First-principles data

Experimentally, SnS2 (P-3m1) has a band gap of 2.17 eV. 2H-stannic sulfide (P$\bar{3}$m1) was studied in r2SCAN+rVV10, where its theoretical band gap equals 1.7 eV.

Within r²SCAN, Si: silicon with 1 Cu, 1 Si and 2 H added, in charge state +1, structure 7d1cb1 is found to have an energy from the start of -2.10 eV.

the sodium lithium calcium iodide NaLiCaI$_4$ (P2/m) was studied in r2SCAN+U ΔSCF estimate, scaled to measurement, where its estimated energy of Eu²⁺'s lowest 4f-5d absorption equals 2.86 eV.

Zr$_2$CBr$_2$ (R$\bar{3}$m) was studied in rev-vdW-DF2, where its net magnetic moment equals 0.0 μB/atom.